## ScIrBi (F-43m)
PET-OMAD-S (machine-learned potential) results
longitudinal wave velocity of the polycrystalline aggregate: 3.718 km/s
isotropic aggregate V$_S$: 1.669 km/s
Debye temperature (elastic): 200.6 K

## ordered LaLuTeSe$_{0.5}$S$_{0.5}$ (P2/m)
PBEsol results
longitudinal wave velocity of the polycrystalline aggregate: 3.818 km/s
isotropic aggregate V$_S$: 1.983 km/s
Debye temperature (elastic): 221.9 K

## CsCl-type AsNp (Pm$\bar{3}$m)
MACE-MPA-0 (machine-learned potential) results
longitudinal wave velocity of the polycrystalline aggregate: 2.944 km/s
isotropic aggregate V$_S$: 1.036 km/s
Debye temperature (elastic): 126.3 K

## CoFeGa (I4mm)
PBEsol results
longitudinal wave velocity of the polycrystalline aggregate: 5.332 km/s
isotropic aggregate V$_S$: 2.619 km/s
Debye temperature (elastic): 387.6 K